Crystal, Symmetry, System, Theory, Remark, Result
ordered W0.75Mo0.25S2, Pmm2, -0.8% biaxial strain in the (010) plane, PBE+D3(BJ), -, hole effective mass (harmonic mean over directions) 0.693 m₀; elastic strain energy 2.078 meV per atom; half-trace of the in-plane stress tensor (compression negative) -2.434 GPa
ordered K1.5Na0.5SO4, P-3m1, -, rSCAN, doubtful, hole effective mass (harmonic mean over directions) 4.485 m₀
ordered In0.25Ga0.75P0.5As0.5, Pmm2, -0.5% biaxial strain in the (001) plane, DFT (PBEsol), -, hole effective mass (harmonic mean over directions) 0.112 m₀; elastic strain energy 0.454 meV per atom; half-trace of the in-plane stress tensor (compression negative) -0.571 GPa
ordered Ba0.5Sr0.5Zr0.5Ti0.5O3, Pmm2, +4.5% biaxial strain in the (001) plane, rSCAN, -, hole effective mass (harmonic mean over directions) 1.494 m₀
ordered Hf0.25Zr0.75O2, Pmm2, -0.8% uniaxial strain along [010], RPBE, doubtful, hole effective mass (harmonic mean over directions) 1.232 m₀
Al3As2Sb, P3m1, +0.5% biaxial strain in the (0001) plane, r2SCAN meta-GGA, -, hole effective mass (harmonic mean over directions) 0.300 m₀; elastic strain energy 0.590 meV per atom; half-trace of the in-plane stress tensor (compression negative) 0.758 GPa
SiO2, P6422, +1.5% biaxial strain in the (0001) plane, DFT (PBEsol), doubtful, hole effective mass (harmonic mean over directions) 2.446 m₀
tetragonal barium peroxide, -, +1.8% shear strain between [001] and [100], PBEsol+D3(BJ), -, hole effective mass (harmonic mean over directions) 3.080 m₀
ordered Hf0.5Zr0.5GeO4, C222, -, r2SCAN meta-GGA, doubtful, hole effective mass (harmonic mean over directions) 4.146 m₀
ordered Si0.5Ge0.5, Imm2, "+1.6% uniaxial strain along [100], other dimensions held", PW91, -, hole effective mass (harmonic mean over directions) 0.142 m₀
S4Se2Sn2Ti, P-3m1, "+1.6% biaxial strain in the (0001) plane, other dimensions held", PBE+D3(BJ), doubtful: the gap is so narrow that the bands may be inverted, hole effective mass (harmonic mean over directions) 0.702 m₀
YSc2GaN4, I4/mmm, -, DFT (PBE), -, hole effective mass (harmonic mean over directions) 0.415 m₀
CdZnS2, P3m1, +1% biaxial strain in the (0001) plane, PBE+U, -, hole effective mass (harmonic mean over directions) 0.460 m₀
α-silicon nitride, P31c, -, RPBE, -, hole effective mass (harmonic mean over directions) 1.377 m₀
Mg2HfZrO6, I4/m, -, DFT (PBE), doubtful, hole effective mass (harmonic mean over directions) 0.826 m₀
ordered Mg0.5Zn0.5SnO3, R3, -, DFT-LDA, -, hole effective mass (harmonic mean over directions) 1.935 m₀; G_VRH 69.64 GPa; E_VRH 184.0 GPa; elastic stiffness constant C11 312.8 GPa; elastic stiffness constant C12 149.5 GPa
ordered Hf0.25Ti0.75O2, Cm, "-2.25% biaxial strain in the (001) plane, other dimensions held", DFT (PBE), -, hole effective mass (harmonic mean over directions) 1.378 m₀; half-trace of the in-plane stress tensor (compression negative) -10.01 GPa
Ge2N4Si, Cc, "-3% uniaxial strain along [010], other dimensions held", DFT (PBEsol), doubtful, hole effective mass (harmonic mean over directions) 1.287 m₀
Be5Cd3Hg3S12Zn, P31m, -3% biaxial strain in the (0001) plane, GLLB-SC, -, hole effective mass (harmonic mean over directions) 0.512 m₀
MgZnSi2O6, R3, -, DFT (PBEsol), doubtful, hole effective mass (harmonic mean over directions) 2.215 m₀
RbNaLi2O2, Pmn21, +2.4% uniaxial strain along [001], PBE+D4, -, hole effective mass (harmonic mean over directions) 1.904 m₀
AuCs3Te, P63/mmc, -, DFT (PBEsol), -, hole effective mass (harmonic mean over directions) 2.680 m₀
α-mercury sulfide, -, -, DFT (PBEsol), -, hole effective mass (harmonic mean over directions) 1.028 m₀
NaNbSe2, P63/mmc, "+2.4% biaxial strain in the (0001) plane, other dimensions held", DFT (PBE), -, hole effective mass (harmonic mean over directions) 0.733 m₀